Calculated properties

When CuSiPS (R3m) is calculated with PBEsol, the volume per atom is 17.4 Å³/atom.

When MgHgTh2N4 (Pmm2) is calculated with rev-vdW-DF2 (remark: doubtful: it includes the strain energy of another functional's geometry), the formation enthalpy is -1.02 eV/atom.

When BaCaMg6La4 (I4/mmm) is calculated with PBEsol, the longitudinal sound velocity v_l (polycrystalline) is 3.741 km/s, the v_t (polycrystal) is 2.177 km/s and the Debye temperature derived from elastic moduli is 228.0 K.

We ran PET-OMAD-S+D3(BJ) (machine-learned potential) on InGa4PAs4 (R3m) (+1.5% biaxial strain in the (0001) plane, other dimensions held) (remark: without LO-TO splitting) and found that its highest phonon wavenumber at q = 0 (without LO–TO splitting) is 352 cm⁻¹.